{"compound": "amorphous InGaZnO₄ quenched at 3 K/ps", "system": "Ga atom (neighbours O at 1.80, 1.84 and 1.91 Å; H at 1.59 Å; nearest metal Ga at 3.02 Å; 1.59 Å from the defect) at an O vacancy holding one H (charge -1; as H on metal; the missing O was bonded to 2 Ga and 2 Zn; nearest metals Zn at 1.3 Å, Zn at 1.6 Å, Ga at 2.3 Å, In at 2.8 Å and Ga at 3.2 Å)", "method": "HSE06 on r²SCAN geometries", "remark": "such values missed their lab check; a learned potential made the glass; it may ionize in a larger cell; metals trap two of the electrons, and in HSE06 such forms are almost never as stable as charge +1", "⁷¹Ga C_Q [MHz]": 20.9, "η (EFG)": 0.49}